First-principles data

Formula; Space group; Theory; Result
scandium aluminum gallium nitride (Sc3Al2Ga2N7); R3m, No. 160; HSE; calculated minimum vertical band gap 3.155 eV
gold nickel vanadium sulfide (AuNi2VS4); P-42m, No. 111; r²SCAN; V/N 20 Å3/atom
CeIn2 intermetallic; Cmmm, No. 65; GGA-PBEsol; heat of formation -0.4 eV atom⁻¹
Zr5Zn2C3; R-3m; r²SCAN; heat of formation -0.7 eV atom⁻¹